First-principles data

Compound & Case & Theory & Remark & Result \\
\hline
a-HfO2 slab with 6.7 surface OH per nm² & reaction O-[C4H12NSi]* + HfCp2Me2 → O-Hf(C5H5)2Me* + [C4H12NSi]Me (HfCp2Me2 = bis(cyclopentadienyl)dimethylhafnium) at a full inhibitor layer of bis(dimethylamino)dimethylsilane (bound by SiMe2(NMe2)2 + H* → SiC4H12N* + C2H7N; 1.7 per nm²), 1.19 nm² cell & rev-vdW-DF2//r2SCAN+rVV10 & not checked against measurements; a higher saddle may lie on the way; from a constrained structure, not a true saddle; one patch of a glass that a learned potential made & apparent activation energy relative to the separated reactants 2.85 eV; activation energy from the adsorbed state 3.37 eV \\
TaF2* + NH* formation from Ta(NH)F2* on the (10-11) plane of ε-TaN with a terminating N layer & - & optB88-vdW//rev-vdW-DF2 & the same calculation in rev-vdW-DF2 missed its lab check; the saddle has no imaginary mode on a rigid slab & Ea from the adsorbed reactant 0.71 eV \\
XeF2 on Ru(0001)-(1×1)-H with H in fcc hollow sites & coverage 0.99 per nm², intact & r2SCAN+rVV10 & at best metastable, as a reacted form is lower in r2SCAN+rVV10 & surface deformation energy 0.00 eV; adsorbate deformation energy 0.00 eV; adsorbate-surface interaction energy E_int at the adsorbed geometry -0.31 eV; nonlocal vdW term of the adsorption energy -0.22 eV; adsorption-induced change in zero-point energy 0.00 eV; highest harmonic ν̃ of the adsorbate 534 cm^-1 \\
an isolated pair of neutral Mg and Zn atoms & lowest electronic state found, relative to the separate atoms & scalar-relativistic Hartree-Fock & not checked against measurements & interaction energy at a separation of 0.5 Å 718.1 eV; interaction energy at a separation of 0.6 Å 416.9 eV; interaction energy at a separation of 0.7 Å 255.8 eV; interaction energy at a separation of 0.8 Å 154.8 eV; interaction energy at a separation of 0.9 Å 94.11 eV; interaction energy at a separation of 1 Å 59.12 eV \\
gaseous AlF3 & name: aluminium trifluoride & r2SCAN-D4//ωB97X-D3(BJ) & not checked against measurements & VEA 0.29 eV; electron affinity E(optimized neutral) − E(optimized anion) 1.07 eV; vertical detachment energy (VDE) of the anion 2.21 eV \\
parallel bilayer of Bi2Se3 on InSe in AbbA CaBcA stacking & sites lettered from the bottom, anions in capitals, strained to a common lattice & r2SCAN+rVV10 & not checked against measurements & energy relative to AbbA BcAbC stacking -2.19 meV per unit cell; vdW gap d_vdW (atomic plane to atomic plane) 3.006 Å; Δφ (electrostatic potential in vacuum, above minus below) -0.5 mV; frequency of the shearing vibration between rigid layers 12.0 cm^-1; rigid-layer breathing mode frequency 21.2 cm^-1; transferred electron density Δn (bottom layer → top layer) 0.52 ×10¹² cm⁻² \\
bare (111) face of copper & reaction Ru(tmm)(CO)3 → Ru(tmm)(CO)2* + CO* (Ru(tmm)(CO)3 = tricarbonyl(trimethylenemethane)ruthenium) at a full inhibitor layer of 1,3-dimethylimidazol-2-ylidene (bound by IMe → C5H7N2* + ½ H2; 3.4 per nm²), less one molecule per cell,, 1.48 nm² cell, gas at 10 Pa & transition-state theory on rev-vdW-DF2//r2SCAN+rVV10 & not checked against measurements; the inhibitors move aside, over an unknown barrier; the product can fall back, so it assumes a further step that takes 1 s; with estimated vibrations & base-10 logarithm of the per-site net rate in s⁻¹ at 150 °C, assuming no competing reactions -17.0; base-10 logarithm of the per-site net rate in s⁻¹ at 250 °C, assuming no competing reactions -16.3; base-10 logarithm of the per-site net rate in s⁻¹ at 350 °C, assuming no competing reactions -15.7 \\
a-InGaZnO (In:Ga:Zn = 2:1:1) & O atom (bonded to 1 In and 3 Zn; to 1 In, 1 Ga and 2 Zn without the defect; 2.88 Å from the defect) at an O vacancy holding one H (charge -1; as H on metal; the missing O was bonded to 1 In, 1 Ga and 1 Zn; nearest metals Zn at 1.9 Å, In at 2.2 Å, Ga at 2.4 Å, Ga at 3.0 Å and Ga at 3.4 Å) & DFT-r2SCAN & not checked against measurements; a learned potential made the glass; metals trap two of the electrons, and in HSE06 such forms are almost never as stable as charge +1; includes a lasting rearrangement of the glass; without the cell's charged background, about 0.2 eV higher per unit of positive charge; with the core hole its sign may differ & O 1s binding energy shift in the initial-state approximation, relative to the O mean in the pristine film 0.02 eV; O 1s binding energy shift in the initial-state approximation, relative to the same atom without the defect -0.28 eV \\
alpha-cobalt & substitutional rhenium & RPBE & this method missed its lab check & lowest principal value of the force dipole tensor (positive when it dilates the crystal) 2.1 eV; middle principal value of the elastic dipole tensor Pij (positive = expands the crystal) 4.0 eV; highest principal component of the elastic dipole tensor, P_max (positive for expansion of the host) 4.0 eV \\
CrF + O⁻ channel of DEA to gaseous CrOF & - & B2GP-PLYP-D3(BJ)//ωB97X-D3(BJ) & not checked against measurements; spin-contaminated & thermodynamic threshold (T = 0 K) 3.48 eV \\
a-InGaZnO (In:Ga:Zn = 3:1:1) & O atom (neighbours Zn at 1.96 Å (which has 4 O), Zn at 2.06 Å (4 O), In at 2.10 Å (6 O), In at 2.21 Å (7 O); H at 2.28 Å; 2.28 Å from the defect) at interstitial H (charge 0; as H on metal; nearest metals Zn at 1.7 Å, Zn at 2.0 Å, In at 2.9 Å, In at 3.0 Å and In at 3.2 Å) & LAK on r2SCAN geometries & a learned potential made the glass; the structure isn't a minimum in HSE06; this form is never the stable one in HSE06 & s-orbital spin population in the atom's PAW sphere 0.004 electrons; p component of the local spin magnetization in the PAW sphere 0.076 electrons \\
non-crystalline InGaZnO4 formed by cooling at 3 kelvin per picosecond & O atom (neighbours Ga at 1.88 Å (which has 4 O), Ga at 1.89 Å (3 O), Ga at 1.92 Å (4 O); 3.01 Å from the defect) at an O vacancy (charge 0; the missing O was bonded to 1 In and 2 Ga; nearest metals Ga at 1.7 Å, In at 1.9 Å, Ga at 2.4 Å, In at 3.3 Å and Ga at 3.4 Å) & DFT-r2SCAN & not checked against measurements; a learned potential made the glass; with the core hole its sign may differ & O 1s binding energy shift in the initial-state approximation, relative to the O mean in the pristine film 0.04 eV; O 1s binding energy shift in the initial-state approximation, relative to the same atom without the defect -0.47 eV \\
electron-induced heterolytic cleavage SF5Cl → SF4Cl⁺ + F⁻ in the gas phase & - & r2SCAN-D4//ωB97X-D3(BJ) & not checked against measurements & thermodynamic threshold (T = 0 K) 9.98 eV \\
wurtzite Al0.67Sc0.33N with 8.33% La on the cation sublattice & (0001) film at -2% biaxial strain, one quasi-random Al28Sc16La4N48 cell & r2SCAN+rVV10 & this method missed its lab check & thickness-mode electromechanical coupling coefficient kt² 11.0 % \\
reconstructed clean β-Ga2O3(010) surface after adsorption of 7.3 HBr molecules per nm² & 1.37 nm² cell & r2SCAN+rVV10 & a rebuilt layer, which a real surface needn't reach & mean net atomic charge (Bader) of added H with 1 O neighbors 0.62 e; average H-O distance for added H with 1 bonded O neighbors 0.977 Å \\
amorphous In-Ga-Zn oxide (In:Ga:Zn = 5:1:3) & Ga atom (bonded to 5 O; 4.00 Å from the defect) at interstitial H (charge -1; as H on metal; nearest metals In at 1.8 Å, Zn at 1.9 Å, In at 2.7 Å, Zn at 2.8 Å and Zn at 3.6 Å) & HSE06 on r2SCAN geometries & such values missed their lab check; a learned potential made the glass; usually not the lowest form at this charge & ⁷¹Ga C_Q -26.3 MHz \\